Calculated properties

IrIn5 (I4/mcm), neutral B in an interstitial position (B_i), 24-atom cell / r2SCAN / D(E) averaged from about 0.4 eV below to about 0.4 eV above E_F 0.261 states/eV per atom
Zr3FeCu (C2/m) / r2SCAN / shortest interatomic contact 2.296 Å
HfAuIn (P-6m2), Al substituting for In (Al_In), 1 in 12 / HSE06 (remark: doubtful) / D(E) averaged from about 0.4 eV below to about 0.4 eV above E_F 0.377 states/eV per atom
CaZnSi (P63/mmc), neutral Si vacancy (V_Si), 54-atom cell / PBEsol / D(E) averaged from about 0.4 eV below to about 0.4 eV above E_F 0.328 states/eV per atom